Relaxed structures from a DFT study of W on Si's site at the C core of the basal 30° Shockley partial in SiC (P63mc)

They can include metastable forms and reference structures, such as a clean host or a free molecule. Learned potentials proposed many of the starting structures, and made any amorphous part.

The defect in the dipole's cell (C448Si447W, charge +2), relaxed in r2SCAN:
896
Lattice="19.1785 -20.1684 -0.681 18.2296 20.1684 0.7312 0 0 12.3107" pbc="T T T"
Si 17.152 0.31 0.036
Si 20.82 -2.199 0.135
C 15.396 -0.329 0.093
Si 11.867 0.253 0.051
C 17.267 -17.956 0.189
Si 20.821 -17.33 0.19
C 20.882 -15.441 0.246
C 20.897 -5.352 0.243
Si 19.106 -4.729 0.231
C 19.052 -2.833 0.161
C 24.432 -2.799 0.186
Si 15.496 -2.223 0.196
Si 26.208 -2.136 0.197
C 15.55 -15.433 0.284
Si 19.105 -14.806 0.258
C 19.138 -12.912 0.289
C 24.497 -12.924 0.312
Si 15.582 -12.288 0.324
Si 20.919 -12.285 0.29
C 15.592 -10.403 0.325
C 20.93 -10.396 0.302
Si 17.367 -9.771 0.302
Si 22.709 -9.758 0.322
C 17.361 -7.878 0.285
C 22.705 -7.859 0.317
Si 15.582 -7.262 0.299
Si 20.917 -7.242 0.284
C 15.562 -5.374 0.273
Si 13.784 -4.761 0.312
Si 24.472 -4.694 0.279
C 13.743 -2.862 0.277
Si 10.249 -2.332 0.33
C 13.804 -12.902 0.364
Si 26.28 -12.295 0.352
C 10.257 -10.389 0.426
C 26.286 -10.4 0.384
Si 12.036 -9.776 0.375
C 12.033 -7.892 0.356
Si 10.253 -7.29 0.415
Si 26.283 -7.207 0.392
C 10.249 -5.413 0.419
C 26.28 -5.299 0.359
Si 28.068 -9.762 0.451
C 28.066 -7.855 0.478
Si 8.477 -4.794 0.489
Si 29.894 -4.696 0.543
C 8.483 -2.909 0.523
Si 8.642 0.186 0.537
C 31.672 -5.35 0.596
C 29.939 -2.801 0.603
Si 4.989 -2.229 0.641
C 3.215 -2.845 0.66
Si 31.752 -2.19 0.689
C 5.067 -0.329 0.735
C 31.879 -0.296 0.835
Si 3.312 0.31 0.768
Si 35.416 0.322 0.834
Si 30.141 0.345 0.909
C 8.787 2.07 0.927
C 3.417 2.203 0.865
Si 6.985 2.794 0.914
C 30.201 2.243 1.025
Si 33.735 2.846 0.96
C 7.08 4.685 0.99
Si 5.281 5.348 0.957
Si 28.479 2.972 1.142
Si 10.718 5.322 1.088
Si 32.015 5.375 1.069
C 10.688 7.215 1.127
C 28.49 4.828 1.163
Si 26.71 5.421 1.241
C 26.708 7.299 1.232
Si 12.482 7.862 1.21
Si 28.487 7.904 1.172
C 12.464 9.754 1.218
Si 24.927 10.398 1.226
C 24.928 12.281 1.22
Si 12.472 12.927 1.248
C 24.999 2.253 1.316
Si 12.563 2.806 1.326
C 12.5 4.691 1.264
C 23.183 4.754 1.323
Si 16.088 5.355 1.332
Si 21.408 5.374 1.345
C 16.054 7.248 1.287
C 21.385 7.266 1.311
Si 17.834 7.88 1.307
Si 23.156 7.897 1.285
C 17.819 9.767 1.293
C 23.149 9.778 1.265
Si 14.252 10.395 1.263
Si 19.599 10.4 1.292
C 14.252 12.292 1.282
C 19.603 12.294 1.298
Si 17.827 12.917 1.307
Si 23.157 12.905 1.267
C 17.851 14.806 1.337
C 23.171 14.791 1.296
Si 16.079 15.44 1.337
Si 21.405 15.428 1.333
Si 25.075 0.353 1.438
C 14.347 2.189 1.432
C 19.708 2.216 1.431
Si 17.927 2.839 1.431
Si 23.226 2.866 1.373
C 17.868 4.727 1.362
C 16.13 17.335 1.398
Si 17.918 17.964 1.413
C 23.343 -0.297 1.528
Si 19.812 0.321 1.538
C 18 19.86 1.491
C 18.061 -0.321 1.579
Si 14.464 0.292 1.607
C 19.927 -17.958 1.716
Si 18.159 -17.327 1.736
C 16.395 -2.846 1.735
C 21.73 -2.821 1.697
Si 18.154 -2.211 1.689
Si 23.502 -2.18 1.69
C 12.664 -0.351 1.702
C 18.212 -15.438 1.791
Si 16.442 -14.804 1.823
Si 21.778 -14.81 1.794
C 21.815 -12.914 1.827
Si 18.248 -12.288 1.833
Si 23.597 -12.285 1.848
C 18.259 -10.4 1.839
Si 20.036 -9.765 1.838
C 14.694 -7.88 1.847
C 20.03 -7.87 1.825
Si 18.247 -7.252 1.817
C 18.226 -5.364 1.781
C 23.581 -5.333 1.82
Si 16.443 -4.741 1.794
Si 21.782 -4.716 1.776
C 27.206 -2.721 1.816
Si 12.834 -2.248 1.809
C 16.469 -12.912 1.854
Si 12.923 -12.275 1.913
C 12.927 -10.396 1.906
C 23.608 -10.394 1.868
Si 14.701 -9.772 1.866
Si 25.389 -9.753 1.913
C 25.387 -7.847 1.92
Si 12.914 -7.27 1.883
Si 23.595 -7.227 1.861
C 12.894 -5.379 1.867
Si 11.115 -4.767 1.941
Si 27.19 -4.652 1.904
C 11.067 -2.832 1.946
Si 9.364 -9.776 1.974
C 9.361 -7.897 1.96
Si 7.588 -7.28 2.019
Si 28.965 -7.219 2.034
C 7.596 -5.399 2.041
C 28.975 -5.317 2.051
Si 5.833 -4.757 2.1
Si 7.655 -2.283 2.101
Si 29.051 -2.158 2.144
Si 32.58 -4.72 2.159
C 5.87 -2.858 2.155
C 32.631 -2.824 2.227
Si 2.341 -2.211 2.21
C 7.816 -0.378 2.165
Si 34.428 -2.2 2.264
C 2.416 -0.313 2.286
Si 0.659 0.319 2.311
Si 6.003 0.276 2.263
Si 27.635 0.551 2.347
C 34.519 -0.305 2.363
Si 32.759 0.331 2.4
C 6.108 2.172 2.433
Si 4.314 2.824 2.421
C 29.274 -0.293 2.454
C 32.844 2.22 2.494
C 4.387 4.715 2.484
W 9.815 2.717 2.557
Si 31.09 2.862 2.565
C 9.783 4.694 2.65
C 31.124 4.751 2.614
Si 7.942 5.342 2.554
C 8.002 7.23 2.584
C 27.62 2.37 2.705
Si 29.369 5.419 2.694
C 29.376 7.297 2.703
Si 9.791 7.861 2.657
C 9.786 9.755 2.681
Si 11.571 10.399 2.748
Si 25.853 2.919 2.825
C 25.828 4.792 2.798
Si 13.413 5.34 2.807
Si 24.056 5.398 2.846
C 13.378 7.233 2.765
C 24.043 7.283 2.821
Si 15.163 7.873 2.814
Si 20.497 7.886 2.847
Si 25.818 7.903 2.777
C 15.145 9.761 2.809
C 20.486 9.772 2.83
C 25.815 9.779 2.757
Si 16.929 10.398 2.83
Si 22.263 10.402 2.809
C 11.569 12.301 2.773
C 16.931 12.293 2.842
C 22.267 12.291 2.809
Si 15.153 12.919 2.83
Si 20.494 12.914 2.837
C 11.678 2.116 2.937
C 22.358 2.231 2.932
C 15.195 4.714 2.873
C 20.529 4.737 2.896
Si 18.752 5.363 2.893
C 18.722 7.256 2.852
C 15.177 14.809 2.861
C 20.515 14.802 2.867
Si 18.746 15.436 2.885
C 18.792 17.33 2.942
C 26.055 -0.246 2.991
Si 22.449 0.336 3.048
C 17.043 2.206 2.98
Si 15.259 2.828 2.96
Si 20.582 2.849 2.955
C 15.407 -0.334 3.138
C 20.7 -0.311 3.095
Si 17.159 0.309 3.093
C 19.051 -2.833 3.242
Si 20.817 -2.198 3.215
C 17.267 -17.956 3.266
Si 20.823 -17.331 3.268
C 20.884 -15.441 3.324
Si 19.106 -14.807 3.335
C 15.564 -5.376 3.347
C 20.896 -5.352 3.322
Si 19.106 -4.729 3.309
C 13.745 -2.868 3.335
C 24.448 -2.786 3.262
Si 15.498 -2.228 3.261
Si 26.236 -2.116 3.281
Si 11.827 0.196 3.323
C 15.551 -15.433 3.361
C 13.805 -12.902 3.441
C 19.139 -12.912 3.367
C 24.496 -12.92 3.39
Si 15.583 -12.288 3.4
Si 20.919 -12.286 3.368
Si 26.28 -12.295 3.442
C 15.592 -10.402 3.399
C 20.93 -10.396 3.379
Si 17.367 -9.771 3.379
Si 22.709 -9.759 3.401
C 12.033 -7.891 3.433
C 17.362 -7.878 3.361
C 22.705 -7.861 3.395
Si 15.583 -7.263 3.376
Si 20.917 -7.242 3.362
C 26.282 -5.299 3.435
Si 13.786 -4.765 3.385
Si 24.478 -4.687 3.356
C 10.256 -10.388 3.504
C 26.286 -10.401 3.462
Si 12.036 -9.776 3.451
Si 28.069 -9.761 3.53
Si 10.253 -7.291 3.484
Si 26.284 -7.207 3.469
C 10.248 -5.415 3.49
C 28.066 -7.855 3.555
Si 8.475 -4.798 3.58
Si 29.893 -4.697 3.626
C 8.474 -2.914 3.636
Si 10.234 -2.335 3.591
C 31.671 -5.35 3.674
C 3.217 -2.844 3.732
C 29.935 -2.803 3.693
Si 4.991 -2.228 3.712
Si 31.746 -2.185 3.773
C 5.078 -0.327 3.782
Si 8.582 0.19 3.8
Si 3.317 0.31 3.827
C 31.859 -0.292 3.931
Si 35.418 0.322 3.913
C 3.42 2.202 3.943
Si 30.1 0.353 4.005
Si 6.961 2.826 4.007
Si 33.735 2.847 4.037
Si 5.275 5.356 4.042
C 8.8 2.155 4.079
C 30.204 2.241 4.109
C 7.074 4.699 4.075
Si 32.016 5.375 4.146
C 10.226 -0.504 4.163
Si 28.474 2.929 4.229
C 28.486 4.804 4.245
Si 10.738 5.333 4.248
C 10.697 7.222 4.207
Si 28.487 7.906 4.25
C 12.517 4.687 4.34
Si 26.712 5.416 4.319
C 26.709 7.296 4.309
Si 12.486 7.867 4.289
C 12.466 9.757 4.296
C 23.15 9.778 4.342
Si 14.253 10.396 4.341
Si 24.927 10.399 4.303
C 24.928 12.283 4.297
Si 12.472 12.927 4.327
Si 23.157 12.906 4.343
C 24.998 2.262 4.39
Si 23.227 2.867 4.448
C 17.867 4.726 4.441
C 23.183 4.755 4.4
Si 16.087 5.353 4.413
Si 21.408 5.375 4.422
C 16.054 7.247 4.365
C 21.385 7.266 4.388
Si 17.834 7.879 4.385
Si 23.156 7.897 4.362
C 17.818 9.767 4.371
Si 19.599 10.4 4.37
C 14.253 12.293 4.36
C 19.603 12.293 4.376
Si 17.827 12.917 4.385
C 17.851 14.806 4.415
C 23.172 14.793 4.37
Si 16.079 15.44 4.415
Si 21.406 15.429 4.408
Si 25.114 0.371 4.498
C 14.386 2.188 4.512
C 19.707 2.216 4.51
Si 12.604 2.803 4.481
Si 17.925 2.837 4.511
C 16.131 17.334 4.475
Si 17.918 17.964 4.491
C 23.363 -0.288 4.588
Si 19.803 0.32 4.618
C 18.001 19.86 4.57
C 18.044 -0.32 4.66
Si 14.557 0.288 4.676
C 19.93 -17.96 4.794
Si 18.16 -17.328 4.814
C 16.384 -2.842 4.814
C 21.734 -2.819 4.772
Si 18.148 -2.21 4.767
Si 23.507 -2.172 4.763
C 12.863 -0.376 4.771
C 18.213 -15.439 4.869
Si 16.442 -14.804 4.901
Si 21.778 -14.807 4.874
C 16.469 -12.911 4.932
C 21.815 -12.912 4.905
Si 18.248 -12.288 4.911
Si 23.598 -12.287 4.93
C 18.258 -10.4 4.917
C 23.608 -10.394 4.947
Si 14.706 -9.778 4.944
Si 20.035 -9.766 4.916
C 14.705 -7.893 4.925
C 20.029 -7.87 4.903
Si 18.245 -7.252 4.895
Si 23.596 -7.227 4.937
C 12.928 -5.418 4.945
C 18.222 -5.363 4.86
C 23.582 -5.333 4.894
Si 16.439 -4.74 4.873
Si 21.784 -4.715 4.853
C 27.197 -2.731 4.897
Si 12.883 -2.28 4.889
Si 12.923 -12.274 4.99
C 12.928 -10.395 4.983
Si 25.39 -9.753 4.993
C 9.364 -7.889 5.039
C 25.387 -7.846 4.998
Si 12.931 -7.29 4.961
Si 11.155 -4.844 5.017
Si 27.188 -4.655 4.982
C 11.169 -3.008 5.018
Si 9.365 -9.772 5.052
Si 7.587 -7.281 5.098
Si 28.965 -7.221 5.113
C 7.589 -5.403 5.121
C 28.972 -5.321 5.13
Si 5.825 -4.76 5.178
Si 32.582 -4.721 5.236
C 5.842 -2.867 5.235
Si 7.598 -2.264 5.189
Si 29.021 -2.146 5.223
C 32.635 -2.827 5.302
Si 2.348 -2.211 5.288
Si 34.431 -2.2 5.341
C 7.614 -0.346 5.276
C 2.435 -0.313 5.363
C 34.525 -0.305 5.438
Si 0.667 0.318 5.389
Si 5.916 0.298 5.356
C 29.161 -0.262 5.515
Si 32.771 0.332 5.469
C 6.097 2.188 5.517
Si 4.314 2.836 5.504
C 32.847 2.222 5.572
Si 31.094 2.864 5.64
C 4.383 4.722 5.564
Si 7.997 5.323 5.643
Si 9.861 2.781 5.749
C 9.805 4.667 5.714
C 31.126 4.753 5.691
C 8.009 7.225 5.661
Si 9.791 7.863 5.74
C 27.591 2.373 5.778
Si 29.371 5.421 5.763
C 13.378 7.232 5.844
C 29.377 7.298 5.777
C 9.787 9.758 5.759
C 25.816 9.781 5.835
Si 11.571 10.4 5.826
C 10.248 -0.512 5.894
Si 25.838 2.93 5.9
C 25.822 4.799 5.878
Si 13.414 5.337 5.898
Si 24.053 5.401 5.923
C 18.723 7.257 5.93
C 24.042 7.286 5.899
Si 15.162 7.872 5.893
Si 20.498 7.886 5.925
Si 25.818 7.904 5.853
C 15.145 9.761 5.886
C 20.487 9.772 5.907
Si 16.929 10.398 5.908
Si 22.263 10.403 5.886
C 11.569 12.302 5.851
C 16.932 12.292 5.919
C 22.268 12.293 5.886
Si 15.154 12.918 5.908
Si 20.495 12.915 5.915
C 15.178 14.808 5.938
C 20.516 14.804 5.944
C 25.947 -0.284 6.047
C 11.659 2.154 5.97
C 22.361 2.23 6.009
Si 15.261 2.827 6.05
Si 20.584 2.848 6.033
C 15.198 4.714 5.957
C 20.53 4.737 5.973
Si 18.753 5.363 5.971
Si 18.747 15.437 5.963
C 18.796 17.332 6.02
Si 22.46 0.336 6.116
Si 27.589 0.555 6.141
C 17.046 2.206 6.066
C 20.709 -0.31 6.169
Si 11.878 0.252 6.22
Si 17.157 0.31 6.194
C 17.267 -17.956 6.344
Si 20.825 -17.331 6.346
C 19.053 -2.833 6.317
C 24.431 -2.799 6.341
Si 20.82 -2.199 6.291
C 15.402 -0.331 6.252
C 15.55 -15.434 6.44
C 20.884 -15.441 6.402
Si 19.106 -14.807 6.414
C 19.139 -12.912 6.445
Si 20.92 -12.286 6.446
C 17.362 -7.878 6.44
Si 20.917 -7.242 6.439
C 15.564 -5.376 6.429
C 20.897 -5.352 6.398
Si 19.106 -4.729 6.386
Si 24.472 -4.694 6.434
C 13.746 -2.866 6.437
Si 15.499 -2.224 6.354
Si 26.208 -2.136 6.353
C 13.804 -12.902 6.519
C 24.5 -12.925 6.468
Si 15.582 -12.288 6.48
Si 26.284 -12.3 6.516
C 15.592 -10.403 6.48
C 20.931 -10.396 6.457
C 26.287 -10.402 6.54
Si 12.036 -9.776 6.531
Si 17.367 -9.771 6.457
Si 22.71 -9.758 6.479
C 12.032 -7.891 6.511
C 22.705 -7.859 6.473
Si 15.583 -7.263 6.455
Si 26.283 -7.207 6.548
C 26.28 -5.298 6.514
Si 13.785 -4.763 6.47
Si 10.251 -2.325 6.491
C 10.256 -10.389 6.581
Si 28.068 -9.761 6.608
C 28.066 -7.854 6.633
Si 10.253 -7.289 6.571
C 10.248 -5.412 6.574
Si 8.478 -4.79 6.646
Si 29.894 -4.696 6.699
C 8.486 -2.902 6.681
Si 8.671 0.244 6.734
C 31.672 -5.349 6.752
C 3.217 -2.844 6.815
C 29.939 -2.801 6.759
Si 4.992 -2.225 6.799
Si 31.752 -2.19 6.844
C 5.072 -0.326 6.892
Si 3.317 0.311 6.925
C 31.879 -0.296 6.991
Si 35.416 0.322 6.99
C 3.422 2.202 7.023
Si 30.141 0.345 7.065
C 8.849 2.116 7.131
Si 7.044 2.795 7.087
Si 33.735 2.846 7.115
C 7.09 4.687 7.148
Si 5.294 5.345 7.118
C 30.201 2.243 7.18
Si 32.015 5.375 7.224
Si 28.479 2.972 7.297
C 28.49 4.828 7.318
Si 10.711 5.316 7.298
C 10.693 7.219 7.285
Si 28.487 7.904 7.327
C 12.504 4.687 7.423
Si 26.71 5.421 7.396
C 16.055 7.248 7.443
C 26.708 7.299 7.387
Si 12.479 7.864 7.367
Si 23.156 7.897 7.44
C 12.466 9.757 7.374
C 17.819 9.767 7.449
C 23.149 9.778 7.42
Si 14.252 10.396 7.419
Si 19.599 10.401 7.448
Si 24.927 10.398 7.381
C 14.253 12.293 7.437
C 24.928 12.282 7.375
Si 12.473 12.927 7.404
Si 23.157 12.907 7.422
C 24.999 2.253 7.471
Si 12.548 2.793 7.532
Si 23.226 2.866 7.529
C 17.87 4.727 7.519
C 23.183 4.754 7.479
Si 16.089 5.355 7.492
Si 21.408 5.374 7.5
C 21.385 7.266 7.466
Si 17.834 7.88 7.463
C 19.603 12.294 7.453
Si 17.827 12.917 7.463
C 17.851 14.806 7.492
C 23.172 14.793 7.451
Si 16.079 15.44 7.493
Si 21.406 15.429 7.488
Si 25.075 0.353 7.593
C 14.35 2.19 7.588
C 19.71 2.216 7.588
Si 17.929 2.839 7.59
C 16.13 17.335 7.553
Si 17.917 17.964 7.569
C 17.999 19.86 7.646
C 18.062 -0.321 7.736
C 23.343 -0.296 7.683
Si 19.813 0.321 7.694
Si 18.155 -2.211 7.845
Si 23.502 -2.18 7.846
Si 14.463 0.296 7.765
C 19.927 -17.959 7.871
Si 18.16 -17.327 7.891
C 18.212 -15.438 7.947
Si 21.784 -14.811 7.95
C 18.226 -5.364 7.937
Si 16.444 -4.741 7.95
Si 21.782 -4.716 7.932
C 16.396 -2.846 7.892
C 21.73 -2.821 7.852
C 12.667 -0.353 7.857
Si 16.442 -14.804 7.978
C 16.469 -12.912 8.009
C 21.817 -12.915 7.982
Si 18.248 -12.288 7.989
Si 23.6 -12.288 8.004
C 18.259 -10.4 7.995
C 23.608 -10.395 8.023
Si 14.701 -9.772 8.022
Si 20.036 -9.765 7.993
C 14.694 -7.88 8.002
C 20.03 -7.87 7.98
Si 12.914 -7.27 8.039
Si 18.247 -7.253 7.972
Si 23.596 -7.227 8.016
C 12.894 -5.38 8.023
C 23.581 -5.333 7.975
C 27.206 -2.72 7.972
Si 12.833 -2.242 7.966
Si 12.923 -12.275 8.069
C 12.927 -10.396 8.061
Si 9.364 -9.776 8.129
Si 25.39 -9.755 8.069
C 9.361 -7.898 8.115
C 25.387 -7.847 8.076
Si 11.115 -4.765 8.097
Si 27.19 -4.652 8.059
C 11.068 -2.832 8.102
Si 7.588 -7.28 8.174
Si 28.965 -7.219 8.19
C 7.596 -5.4 8.195
C 28.975 -5.317 8.207
Si 5.835 -4.754 8.255
Si 32.58 -4.72 8.315
C 5.874 -2.855 8.311
Si 7.661 -2.265 8.262
Si 29.051 -2.158 8.299
C 7.825 -0.366 8.33
C 32.631 -2.824 8.382
Si 2.341 -2.21 8.365
Si 34.428 -2.2 8.42
C 2.416 -0.313 8.44
Si 6.018 0.285 8.421
C 34.519 -0.305 8.518
Si 0.659 0.319 8.466
Si 27.635 0.551 8.503
C 29.274 -0.293 8.61
Si 32.759 0.33 8.556
C 6.125 2.175 8.589
C 32.843 2.22 8.649
Si 4.335 2.823 8.578
C 4.392 4.714 8.639
Si 31.09 2.862 8.721
Si 7.997 5.318 8.714
C 8.007 7.224 8.739
Si 9.792 2.735 8.776
C 9.792 4.648 8.784
C 31.124 4.751 8.769
Si 29.369 5.419 8.849
Si 9.79 7.86 8.812
C 9.787 9.758 8.837
C 27.62 2.37 8.86
C 13.377 7.234 8.921
C 29.376 7.297 8.858
Si 25.818 7.903 8.932
C 25.815 9.779 8.913
Si 11.57 10.399 8.903
C 11.569 12.302 8.928
Si 25.853 2.919 8.981
C 15.195 4.715 9.03
C 25.828 4.792 8.954
Si 13.407 5.338 8.963
Si 18.752 5.364 9.05
Si 24.056 5.398 9.001
C 18.723 7.257 9.008
C 24.043 7.283 8.976
Si 15.16 7.873 8.97
Si 20.497 7.886 9.003
C 15.145 9.761 8.964
C 20.486 9.772 8.985
Si 16.928 10.398 8.985
Si 22.263 10.402 8.964
C 16.931 12.293 8.997
C 22.267 12.292 8.963
Si 15.153 12.919 8.986
Si 20.494 12.915 8.992
C 15.177 14.809 9.016
C 20.515 14.802 9.021
Si 18.746 15.436 9.04
C 26.055 -0.246 9.146
C 11.609 2.137 9.059
C 17.041 2.207 9.137
C 22.358 2.231 9.088
Si 15.251 2.827 9.115
Si 20.582 2.849 9.112
C 20.529 4.737 9.052
C 18.792 17.33 9.097
Si 22.449 0.336 9.204
C 15.406 -0.334 9.294
C 20.701 -0.311 9.252
Si 17.157 0.31 9.25
C 17.267 -17.956 9.421
Si 20.825 -17.331 9.42
C 19.051 -2.833 9.398
C 24.448 -2.786 9.418
Si 15.496 -2.226 9.418
Si 20.817 -2.198 9.371
Si 26.236 -2.116 9.436
C 15.551 -15.433 9.516
C 20.884 -15.441 9.478
Si 19.106 -14.807 9.49
C 19.139 -12.912 9.522
C 24.497 -12.922 9.545
Si 20.92 -12.286 9.522
C 20.93 -10.397 9.535
Si 17.367 -9.771 9.534
C 17.362 -7.878 9.516
Si 15.583 -7.263 9.532
Si 20.917 -7.242 9.518
C 15.563 -5.375 9.503
C 20.896 -5.352 9.478
Si 13.785 -4.762 9.54
Si 19.106 -4.729 9.465
Si 24.479 -4.687 9.511
C 13.744 -2.866 9.491
Si 11.796 0.248 9.455
C 13.805 -12.903 9.596
Si 15.583 -12.288 9.556
Si 26.283 -12.3 9.589
C 15.592 -10.403 9.555
C 26.287 -10.402 9.617
Si 12.036 -9.776 9.607
Si 22.71 -9.759 9.556
C 12.033 -7.892 9.589
C 22.705 -7.861 9.551
Si 10.253 -7.291 9.639
Si 26.284 -7.207 9.624
C 10.248 -5.416 9.645
C 26.282 -5.299 9.59
C 10.256 -10.388 9.66
Si 28.068 -9.761 9.684
C 28.066 -7.854 9.71
Si 8.475 -4.798 9.733
Si 10.23 -2.325 9.746
C 31.671 -5.35 9.83
Si 29.893 -4.697 9.781
C 8.474 -2.92 9.789
C 29.935 -2.803 9.849
C 3.216 -2.844 9.886
Si 4.991 -2.226 9.865
Si 31.746 -2.185 9.929
C 5.075 -0.327 9.932
Si 8.591 0.249 9.973
Si 3.317 0.311 9.979
C 31.859 -0.293 10.087
Si 35.418 0.322 10.067
C 3.421 2.202 10.093
Si 30.101 0.353 10.16
C 8.805 2.134 10.226
Si 7.024 2.807 10.165
Si 33.735 2.847 10.192
C 7.079 4.695 10.227
Si 5.29 5.349 10.193
C 10.217 -0.509 10.307
C 30.204 2.241 10.264
Si 10.705 5.307 10.35
Si 32.016 5.375 10.301
Si 28.474 2.929 10.384
C 28.486 4.804 10.4
C 10.69 7.213 10.359
Si 12.476 7.862 10.441
Si 28.487 7.906 10.405
C 24.999 2.262 10.546
C 12.504 4.691 10.492
Si 26.712 5.416 10.474
C 16.054 7.247 10.521
C 21.385 7.266 10.543
C 26.709 7.296 10.464
Si 17.833 7.88 10.54
Si 23.156 7.897 10.517
C 12.465 9.755 10.451
C 17.818 9.767 10.526
C 23.15 9.778 10.497
Si 14.251 10.395 10.496
Si 19.599 10.4 10.525
Si 24.927 10.399 10.458
C 14.253 12.292 10.515
C 19.603 12.293 10.531
C 24.928 12.283 10.452
Si 12.472 12.927 10.482
Si 17.827 12.917 10.54
Si 23.157 12.906 10.497
C 23.172 14.792 10.523
Si 12.549 2.801 10.581
Si 23.227 2.867 10.604
C 17.867 4.726 10.597
C 23.183 4.755 10.556
Si 16.086 5.354 10.565
Si 21.408 5.375 10.577
C 17.851 14.806 10.57
Si 16.079 15.439 10.57
Si 21.406 15.429 10.563
C 16.131 17.334 10.63
Si 17.918 17.964 10.646
C 23.364 -0.288 10.744
Si 25.114 0.371 10.654
C 14.357 2.192 10.659
C 19.706 2.216 10.666
Si 17.923 2.837 10.665
C 18 19.859 10.725
C 18.043 -0.319 10.816
Si 14.542 0.295 10.825
Si 19.802 0.32 10.773
C 19.929 -17.96 10.948
C 21.734 -2.819 10.927
Si 18.147 -2.21 10.923
Si 23.507 -2.172 10.918
C 12.847 -0.365 10.913
Si 18.16 -17.328 10.969
C 18.213 -15.439 11.024
Si 21.778 -14.807 11.027
Si 18.245 -7.252 11.05
C 18.222 -5.363 11.015
C 23.582 -5.333 11.049
Si 16.438 -4.739 11.028
Si 21.784 -4.715 11.008
C 16.384 -2.842 10.97
Si 12.876 -2.268 11.037
Si 16.441 -14.804 11.056
C 16.469 -12.911 11.087
C 21.814 -12.912 11.06
Si 12.923 -12.275 11.146
Si 18.247 -12.288 11.066
Si 23.598 -12.287 11.08
C 12.928 -10.395 11.139
C 18.258 -10.4 11.072
C 23.608 -10.394 11.102
Si 14.706 -9.778 11.099
Si 20.035 -9.765 11.071
Si 25.389 -9.753 11.145
C 14.705 -7.893 11.08
C 20.029 -7.87 11.058
Si 12.931 -7.289 11.116
Si 23.596 -7.227 11.092
C 12.928 -5.418 11.1
Si 27.188 -4.655 11.137
C 27.197 -2.731 11.053
Si 9.365 -9.773 11.207
C 9.364 -7.89 11.194
C 25.387 -7.846 11.153
Si 11.155 -4.843 11.17
C 11.167 -3.01 11.171
Si 7.587 -7.282 11.253
Si 28.964 -7.221 11.268
C 7.588 -5.405 11.275
C 28.972 -5.321 11.285
Si 5.823 -4.763 11.333
Si 7.592 -2.272 11.336
Si 32.582 -4.721 11.391
C 5.837 -2.873 11.389
Si 2.348 -2.211 11.442
Si 29.021 -2.146 11.378
C 7.597 -0.374 11.415
C 32.635 -2.827 11.458
Si 34.431 -2.2 11.496
C 2.434 -0.313 11.517
Si 0.667 0.318 11.543
Si 5.911 0.294 11.505
C 34.526 -0.306 11.593
Si 32.771 0.332 11.624
C 29.161 -0.262 11.671
C 6.083 2.185 11.661
C 32.847 2.222 11.727
Si 4.31 2.835 11.653
C 4.381 4.721 11.715
Si 9.804 2.739 11.798
Si 31.094 2.864 11.795
C 31.126 4.753 11.846
Si 7.992 5.32 11.783
C 8.005 7.223 11.817
C 27.591 2.373 11.934
C 9.792 4.647 11.858
Si 29.371 5.421 11.918
C 29.377 7.298 11.932
Si 9.786 7.859 11.881
C 9.786 9.756 11.915
C 10.239 -0.519 12.04
C 25.822 4.799 12.033
Si 13.408 5.338 12.032
C 13.375 7.233 11.998
Si 15.161 7.872 12.047
Si 25.818 7.904 12.009
C 15.144 9.761 12.041
C 25.816 9.781 11.99
Si 11.57 10.398 11.979
Si 22.263 10.403 12.041
C 11.569 12.301 12.006
C 22.268 12.293 12.041
C 11.63 2.153 12.123
Si 25.838 2.93 12.055
C 15.192 4.715 12.11
C 20.53 4.737 12.129
Si 18.753 5.364 12.126
Si 24.053 5.401 12.079
C 18.723 7.257 12.085
C 24.042 7.286 12.054
Si 20.498 7.886 12.08
C 20.486 9.772 12.063
Si 16.928 10.397 12.063
C 16.931 12.292 12.075
Si 15.153 12.918 12.063
Si 20.495 12.915 12.07
C 15.178 14.808 12.094
C 20.516 14.803 12.099
Si 18.747 15.437 12.118
C 25.947 -0.284 12.202
C 17.037 2.207 12.219
C 22.361 2.23 12.164
Si 15.249 2.828 12.186
Si 20.584 2.848 12.188
C 18.795 17.332 12.175
C 20.708 -0.311 12.324
Si 22.46 0.336 12.271
Si 27.59 0.555 12.297
